ωB97M-V/C-PCM//B3LYP-D4 gives the aqueous cleavage of the Si-O bond of Si(C2H5)(OH)2-OSiH3 (a cluster model of a low-k film or a silane's monolayer) by acid hydrolysis with H3O⁺ (3 further explicit waters, etchant at 1 mol/L, associative path) (remark: this method missed its lab check; the change with temperature is unreliable; probably too high, as the hydronium must stay beside the bond) a log10 of the Eyring rate per bond in s⁻¹ (80 °C, 1 mol/L of etchant) of -2.4 and a log10 of the Eyring rate per bond in s⁻¹ (160 °C, 1 mol/L of etchant) of -1.4.